DFT results

## CuMgO2 in #156, P3m1 chemical order, 25% hetero-pairs
r²SCAN results
electronic density of states near the Fermi level (within about 0.4 eV): 0.419 states/eV per atom
spin polarization around the Fermi energy: -70.12 %
largest atomic spin magnetic moment: 0.601 μ_B

## SnBa2Te4 in #139
PBEsol results
average volume per atom: 39.0 Å3/atom

## MnCuGa2 in P4/mmm
PET-OMat-S (machine-learned potential) results
average volume per atom: 13.5 Å3/atom

## PbFCl-type CaFBr
GW (G0W0 from PBE) results
calculated lowest direct band-gap energy E_dir: 7.678 eV

## FeLiC2O6 in #155
PBE+D2 results
total magnetic moment per atom: 0.50 μB per atom

## InGaAl2O6 in Cm, -3% uniaxial strain along [100]
PBEsol results
longest In bond length in the first coordination shell: 2.182 Å
mean lateral strain ε_lat: 0.824 %

## HfZr3O8 in Pmm2, +0.8% biaxial strain in the (100) plane
r²SCAN results
strain energy Es: 1.090 meV/atom
direction-averaged in-plane stress σip (positive for tension): 2.252 GPa

## FeCsTe2 in #15
HSE06 results
calculated lowest direct band-gap energy E_dir: 1.710 eV
largest atomic spin magnetic moment: 3.574 μ_B